| Compound | Symmetry | Case | Method | Remark | Result |
|---|---|---|---|---|---|
| PbRb2Te2 | Ibam | neutral rubidium vacancy defect (VRb), 30-atom supercell | DFT-r2SCAN | - | net spin moment of the cell 1 μB; largest spin moment on one atom 0.136 μB |
| Nb3SiN | Cmcm | - | r2SCAN+SOC | doubtful: the average over energy may be far from the value at the Fermi level itself, and can even change the other way | density of states within about 0.4 eV of the Fermi level 0.430 states/eV per atom |
| Ga4Fe | Im-3m | neutral iron vacancy defect (VFe), 25-atom supercell | PBEsol+DMFT | - | largest lasting moment of a d shell in the paramagnet 0.618 μB; largest instantaneous moment of a d shell 1.784 μB |
| Cu2Te (cuprous telluride) | C2/m | neutral copper vacancy defect (VCu) (11-fold site), 24-atom cell, Te-rich growth conditions | r2SCAN+D3(BJ) | - | defect formation energy 0.1 eV |
| orthorhombic perovskite cadmium hafnate | - | - | DFT-r2SCAN | - | density 9.084 g/cm³; mean distance to the nearest neighbour 2.117 Å; lattice constant a 5.661 Å; lattice constant b 7.961 Å; lattice constant c 5.499 Å; mean distance from Hf to its 6 nearest neighbours 2.079 Å |
| Sn2Ti2SSe7 | P1 | neutral tin vacancy defect (VSn) (next to 6 Se), 36-atom cell, μ_i = μ_i(pure element) | HSE06+D3(BJ) | doubtful: it includes the strain energy of another functional's geometry | defect formation energy 2.6 eV |
| InVO4 (indium vanadate) | - | thin film exposing the (001) face, ~7 Å thick | DFT (LDA) | - | ionization energy 6.6 eV |
| AlY4S3 | Cmmm | neutral interstitial yttrium (Y_i), 32-atom cell, μ_i = μ_i(pure element) | SOGGA | doubtful: it includes the strain energy of another functional's geometry | defect formation energy 3.2 eV |
| Bi3In2Ca2(001) | C2/m | 10.5 Å thick film | DFT-r2SCAN | - | mean distance to the nearest neighbour 3.096 Å; distance between the film's outermost nuclei 8.887 Å; shortest distance between two atoms 3.025 Å |
| CoTiGe | P6_3mc | - | DFT-PBEsol | - | energy of formation -0.6 eV/atom |
| CsAuF6 | R-3 | (11-20) surface, 8.0 Å film | DFT-HSE06 | - | calculated smallest direct gap 4.837 eV |
| RhPt3 | Fmmm | - | DFT-HSE06 | - | calculated band gap 0.0 eV |